DFT results

With rev-vdW-DF2//r2SCAN+rVV10, we obtain for WOCl4 adsorbed on a full inhibitor layer of butanethiol (bound by BuSH → C4H9S* + ½ H2; 5.6 per nm²), less one molecule per cell, on bare TiN(100) surface (A = 1.78 nm² per cell) (remark: not checked against measurements; it binds more strongly between the inhibitors; the adsorbed precursor is ionized, so this holds only at about one per cell; the reference layer relaxed to a lower form) a molecular ΔE<sub>ads</sub> (negative for binding) of -0.81 eV.
With r2SCAN+rVV10, we obtain for HfCl4 adsorbed on a full inhibitor layer of (dimethylamino)trimethylsilane (bound by SiMe3(NMe2) + H* → SiC3H9* + C2H7N; 3.1 per nm²) on m-HfO<sub>2</sub>(-111) with surface hydroxyls present as bridging OH (2.3 nm⁻²) and terminal OH (2.3 nm⁻²) (A = 1.31 nm² per cell) (remark: not checked against measurements) a molecular ΔE<sub>ads</sub> (negative for binding) of -0.34 eV.
With optB88-vdW//r2SCAN+rVV10, we obtain for MoCl5 adsorbed on a full inhibitor layer of acetone (bound by acetone → C3H5O* + ½ H2; 4.7 per nm²), less one molecule per cell, on bare W(110) (1.48 nm² cell) (remark: not checked against measurements; the inhibitors move aside, over an unknown barrier) a molecular ΔE<sub>ads</sub> (negative for binding) of -2.75 eV.